First-principles data

* tetragonal In4Se5 (space group I4/m, tetragonal): r2SCAN magnetization M 0.00 μ_B/atom
* hexagonal Li2RhIr (space group P-6m2, hexagonal): r2SCAN+rVV10 current spin polarisation (positive for majority spin) 8 %, RMS Fermi velocity vF,rms 6.45 10⁵ m/s, smallest unscreened plasma frequency for any polarisation direction 0.34 eV, ρ0λ 8.4 10⁻¹⁶ Ω m², best-axis resistivity scaling figure of merit ρ0 × λ 5.6 10⁻¹⁶ Ω m², largest plasma energy ħω_p along any direction 8.36 eV
* AlGeAs (space group P3m1), temperature: 300: HSE06 lattice thermal conductivity along the most conductive direction at 300 K from the Boltzmann transport equation with HSE06 55.26 W/(m·K), average isotopically pure lattice thermal conductivity at 300 K (BTE, HSE06) 52.44 W/(m·K), 4-phonon to total scattering rate ratio τ_4ph⁻¹/τ_tot⁻¹ for heat-carrying modes at 300 K (HSE06) 9 %, Λ at κ_cum/κL = 0.5 (HSE06 phonon BTE, 300 K) 337.0 nm, κph(300 K) along a from HSE06 Boltzmann transport calculations 55.26 W/(m·K), lattice thermal conductivity along the b axis at 300 K from the Boltzmann transport equation with HSE06 55.26 W/(m·K)
* orthorhombic Hg2TeI2 (space group P2_12_12_1, orthorhombic): r2SCAN+rVV10 formation energy -0.26 eV/atom
* cubic IrBe4Al (space group F-43m, cubic): r2SCAN+rVV10 formation energy -0.62 eV/atom
* hexagonal RuB (ruthenium monoboride) (space group P6_3/mmc, hexagonal), (10-12)-oriented surface: r2SCAN surface energy γ 2.25 J m⁻²
* Dy2MgSi2 (space group P4/mbm): r2SCAN bulk resistivity at room temperature 36.0 uOhm cm
* orthorhombic TaNb5InSb (space group Pmm2, orthorhombic): r2SCAN density ρ 9.86 g/cm³, ΔE vs. competing phases 41 meV atom⁻¹, cohesive energy 5.81 eV/atom, total DOS at the Fermi energy 1.26 per eV per atom
* cubic Ba2ZrWO6 (space group Fm-3m, cubic): r2SCAN K0 178 GPa
* olivine-type Ca2SiSe4: HSEsol, of the electrons alone, at long wavelengths refractive index anisotropy (Δn) 0.089, optical index n 2.154
* hexagonal Li3Cu3Ag (space group P-6m2, hexagonal): r2SCAN shear modulus G 28 GPa, Young's modulus of elasticity 73 GPa
* monoclinic Sr4La5C18 (space group C2/c, monoclinic): r2SCAN minimum plasma energy over polarizations 0.63 eV, principal plasma energy ratio ħω_p,mid/ħω_p,max 0.95, planar-surface αs 57 %, daylight transmittance at a film thickness of 10 nm 90 %, plasmonic figure of merit −ε′/ε″ at 633 nm 0.61, R at 633 nm 40 %
* monoclinic AgCuGeSe3 (space group Cc, monoclinic): r2SCAN shear modulus G 21 GPa, Young's modulus of elasticity 56 GPa
* monoclinic NaMoF4 (space group P2_1/c, monoclinic): r2SCAN formation energy -2.74 eV/atom
* tetragonal PdPtSe2 (space group P4_2/m, tetragonal), temperature: 300, grain: 50: Boltzmann equation in r2SCAN (remark: without scattering by electrons) lattice thermal conductivity (κxx + κyy + κzz)/3 at 300 K (r2SCAN, BTE) 11.38 W/(m·K), lattice thermal conductivity along the least conductive direction at 300 K (BTE, r2SCAN) 10.59 W/(m·K), κph anisotropy ratio (max/min, 300 K, r2SCAN-BTE) 1.11, average lattice thermal conductivity at 300 K for a grain size of 50 nm (r2SCAN) 3.6 W/(m·K)
* monoclinic NaCa2Y2AsS4 (space group C2/m, monoclinic), carriers: holes: HSE06 with spin-orbit coupling where it matters, at 300 K HSE06 hole DOS mass 0.85 m0